Crystal & Symmetry & System & Theory & Remark & Result \\
\hline
InAlP2 & P-4m2 & - & PBEsol & - & hole mass (harmonic mean over directions) 0.246 m_e \\
KNa2CuO2 & I4mm, No. 107 & - & LDA & doubtful & hole mass (harmonic mean over directions) 2.656 m_e \\
rock-salt magnesium oxide & - & - & r2SCAN & - & hole mass (harmonic mean over directions) 0.884 m_e \\
vacancy-ordered double perovskite cesium hexachlorostannate & - & biaxially strained by +1% in the (001) plane & AM05 & doubtful & hole mass (harmonic mean over directions) 2.177 m_e \\
GaAlO3 & R3m, No. 160 & biaxially strained by -0.5% in the (0001) plane & LDA & doubtful: it relaxed to a cell whose proportions differ from the given one's by over 8% & hole mass (harmonic mean over directions) 0.771 m_e; energy relative to the unstrained cell 0.954 meV/atom; mean in-plane stress, positive in tension -2.684 GPa \\
K2NaRhF6 & Fm-3m, No. 225 & - & LDA (VWN) & - & hole mass (harmonic mean over directions) 5.858 m_e \\
LiYS2 & R-3m, No. 166 & - & WC & - & hole mass (harmonic mean over directions) 0.857 m_e \\
Cd2SSe & P-4m2, No. 115 & +1% uniaxial deformation along [001] & AM05 & - & hole mass (harmonic mean over directions) 0.205 m_e; energy relative to the unstrained cell 0.110 meV/atom; uniaxial stress, positive in tension 0.247 GPa \\
rosiaite (lead metaantimonate) & - & - & AM05 & - & hole mass (harmonic mean over directions) 0.718 m_e \\
antifluorite Li2Se & Fm-3m & - & PBE+SOC & - & hole mass (harmonic mean over directions) 0.562 m_e \\
half-Heusler HfPtGe & F-43m, No. 216 & +2.4% [001] uniaxial strain, lateral dimensions fixed & PBEsol & - & hole mass (harmonic mean over directions) 0.289 m_e; energy relative to the unstrained cell 6.475 meV/atom; uniaxial stress, positive in tension 5.078 GPa \\
K4ZnAsP & R3m, No. 160 & - & PBE & doubtful & hole mass (harmonic mean over directions) 2.268 m_e \\